DFT results

r²SCAN gives cubic MgNi4Ta (space group F-43m, cubic) an interband ε2 (3 eV) of 15 and an interband ε2 (5 eV) of 8.7.
r²SCAN predicts that monoclinic Ag2STe (space group C2, monoclinic) has an interband ε2 (3 eV) of 3.2 and an interband ε2 (5 eV) of 8.1.
r²SCAN gives Ti2MnCoRh2Ga2 (space group P-4m2) an interband ε2 (0.5 eV) of 35, an interband ε2 (0.75 eV) of 36, an interband ε2 (1 eV) of 26, an interband ε2 (1.25 eV) of 23, an interband ε2 (1.5 eV) of 20 and an interband ε2 (2 eV) of 20.
r²SCAN gives monoclinic CTaTi (space group C2/m, monoclinic) an interband ε2 (3 eV) of 15 and an interband ε2 (5 eV) of 12.
r²SCAN predicts that monoclinic NSbTi3 (space group C2/m, monoclinic) has an interband ε2 (3 eV) of 14 and an interband ε2 (5 eV) of 9.7.
r²SCAN predicts that tetragonal Ag3La6N2 (space group I4/mmm, tetragonal) has an interband ε2 (0.5 eV) of 75, an interband ε2 (0.75 eV) of 54, an interband ε2 (1 eV) of 24, an interband ε2 (1.25 eV) of 18, an interband ε2 (1.5 eV) of 11 and an interband ε2 (2 eV) of 7.6.
r²SCAN predicts that cubic Cu4PdZr (space group F-43m, cubic) has an interband ε2 (0.5 eV) of 103, an interband ε2 (0.75 eV) of 61, an interband ε2 (1 eV) of 43, an interband ε2 (1.25 eV) of 19, an interband ε2 (1.5 eV) of 10 and an interband ε2 (2 eV) of 26.
r²SCAN gives tetragonal Ga3Ir4La2Sn (space group P-4m2, tetragonal) an interband ε2 (0.5 eV) of 36, an interband ε2 (0.75 eV) of 35, an interband ε2 (1 eV) of 37, an interband ε2 (1.25 eV) of 25, an interband ε2 (1.5 eV) of 28 and an interband ε2 (2 eV) of 21.
r²SCAN gives cubic IrNbTa2 (space group Fm-3m, cubic) an interband ε2 (0.5 eV) of 36, an interband ε2 (0.75 eV) of 53, an interband ε2 (1 eV) of 52, an interband ε2 (1.25 eV) of 70, an interband ε2 (1.5 eV) of 47 and an interband ε2 (2 eV) of 43.
r²SCAN predicts that monoclinic Pt3Rh2Sc4 (space group C2/m, monoclinic) has an interband ε2 (3 eV) of 14 and an interband ε2 (5 eV) of 12.
r²SCAN gives tetragonal Mn2Ta3 (space group P4/mmm, tetragonal) an interband ε2 (0.5 eV) of 27, an interband ε2 (0.75 eV) of 25, an interband ε2 (1 eV) of 24, an interband ε2 (1.25 eV) of 29, an interband ε2 (1.5 eV) of 33 and an interband ε2 (2 eV) of 31.
r²SCAN gives Ca4Al3Sn (space group Pmm2) an interband ε2 (3 eV) of 9.1 and an interband ε2 (5 eV) of 5.9.
r²SCAN gives TbB2C2 (space group P4/mbm) an interband ε2 (3 eV) of 4.6 and an interband ε2 (5 eV) of 4.7.
r²SCAN predicts that tetragonal Ca2Cu3Ga5 (space group P-4m2, tetragonal) has an interband ε2 (3 eV) of 13 and an interband ε2 (5 eV) of 5.8.
r²SCAN gives C14 Mg2Sr (space group P63/mmc, hexagonal) an interband ε2 (3 eV) of 4.8 and an interband ε2 (5 eV) of 1.9.
r²SCAN gives tetragonal N5ScZr4 (space group I4/m, tetragonal) an interband ε2 (3 eV) of 0.72 and an interband ε2 (5 eV) of 5.4.